| Crystal | Symmetry | Theory | Lightness in the CIE L*a*b* color space | CIELAB a* | CIELAB b* (+ yellow, − blue) | C* value in CIELAB color space |
|---|---|---|---|---|---|---|
| ZrNb2V9 | R-3m | r²SCAN | 82 | -1 | 1 | 2 |
| orthorhombic ordered Hf0.25Ti0.75Ru | Pmmm, no. 47 | r²SCAN | 81 | 0.00 | 0.00 | 0.00 |
| cubic RuSnTiV | F-43m, no. 216 | r²SCAN | 80 | -3 | -2 | 4 |
| cubic CoCuGaMn | F-43m, no. 216 | r²SCAN | 78 | -8 | 22 | 23 |
| Sc2Pd4In3 | P-3m1 | r²SCAN | 71 | 6 | 3 | 6 |
| Ni3Zn3Ge | R-3m | r²SCAN | 80 | -5 | 19 | 19 |
| Ru3Ir5 | Cmmm | r²SCAN | 89 | 1 | 0.00 | 1 |
| orthorhombic CoMn6Ru | Cmmm, no. 65 | r²SCAN | 80 | 0.00 | -1 | 1 |
| tetragonal AgMg6Zn | I4/mmm, no. 139 | r²SCAN | 95 | 0.00 | -1 | 1 |
| IrIn6Bi2 | Amm2 | r2SCAN+rVV10 | 86 | 0.00 | 1 | 1 |
| rhombohedral Ca2Ga2SrZn2 | R-3m, no. 166 | r²SCAN | 82 | -3 | 13 | 13 |
| orthorhombic Al5CoCuLa | Imm2, no. 44 | r²SCAN | 80 | -2 | -1 | 3 |
| monoclinic Au4Cu5Zn2 | P2/m, no. 10 | r²SCAN | 84 | 6 | 8 | 10 |
| tetragonal Ni12P5 | - | r²SCAN | 77 | 0.00 | 7 | 7 |
| tetragonal AgAu4Pd4 | I4/mmm, no. 139 | r²SCAN | 81 | 1 | 5 | 5 |
| Mg2Pt3Al9 | Cmcm | r²SCAN | 81 | 0.00 | 0.00 | 1 |